crystal, system, functional, remark, "core-level Hf 4f7/2 binding energy (from the vacuum level of the adsorbate-free surface, calibrated to one measured line) [eV]"
OH-terminated amorphous HfO₂ (6.7 OH nm⁻²), "surface Hf atom (bonded to 6 O, and to N of the adsorbate; 3.1 Å below the adsorbate-free surface's top heavy atom) beside intact adsorbed benzotriazole, coverage 0.84 per nm²", PBEsol ΔSCF on r2SCAN+rVV10 geometries, "its lab check passed, but had no case like this; one small patch, and a learned potential made the glass; its calibration, in a metal, may not carry over; less sure for a transition metal in a compound", 20.47